HSE06 ΔSCF on r2SCAN geometries run on amorphous oxide with a metal composition of In:Ga:Zn = 5:1:6, O atom (neighbours Zn at 1.90 Å (which has 4 O), Zn at 2.01 Å (5 O), In at 2.06 Å (5 O); 3.16 Å from the defect) at an O vacancy holding one H (charge -1; as H on metal; the missing O was bonded to 3 In and 1 Zn; nearest metals Zn at 1.7 Å, In at 1.9 Å, In at 2.7 Å, Zn at 3.1 Å and In at 3.2 Å) (remark: not checked against measurements; a learned potential made the glass; metals trap two of the electrons, and in HSE06 such forms are almost never as stable as charge +1; without the cell's charged background, about 0.2 eV higher per unit of positive charge) finished: core-level O 1s binding-energy shift (relative to its element's mean in the defect-free film) = -1.02 eV